| compound | space group | theory | density of states at the Fermi energy [per eV per atom] |
|---|---|---|---|
| La4Ru2Pt | Cc | r2SCAN | 0.61 |
| Ba2Co2P2N | C2/m | r2SCAN | 0.20 |
| TiIrSn | Pnma | r2SCAN | 0.55 |
| Sr2Pd3CuGa4 | P-4m2 | r2SCAN | 0.47 |
| MnNi3Cu | C2 | r2SCAN | 0.81 |
| ZrPd3Al2 | P4/mmm | r2SCAN | 0.50 |
| MgNiIn | Pnma | r2SCAN | 0.40 |
| Ca6Ir7Al16 | Fm-3m | r2SCAN | 0.27 |
| MoFeRh14 | P4/mmm | r2SCAN | 1.08 |
| V2MoS6 | C2/m | r2SCAN+rVV10 | 0.27 |
| Nb4C3N | P2/c | r2SCAN | 0.28 |
| delafossite PdCrO2 | - | r2SCAN+U | 0.13 |
| LaPt5 | P6/mmm | r2SCAN | 0.65 |
| Co13Ga3 | Amm2 | r2SCAN | 0.46 |
| Hf3Au4Al2 | C2/m | r2SCAN | 0.53 |
| Y2AsSe | P4/mmm | r2SCAN | 0.31 |
| MoPdPt14 | P4/mmm | r2SCAN | 1.34 |
| RhCu5 | Cmmm | r2SCAN | 0.43 |
| Cr2NiPt5 | Pbam | r2SCAN | 0.78 |
| HfNi3 | P63/mmc | r2SCAN | 0.27 |
| LaMgPd2Ga2 | P-3m1 | r2SCAN | 0.47 |
| CuAuAl | I4mm | r2SCAN | 0.25 |
| Ti3Sb2 | Pnma | r2SCAN | 0.53 |
| La2PdCu2 | C2/m | r2SCAN | 0.58 |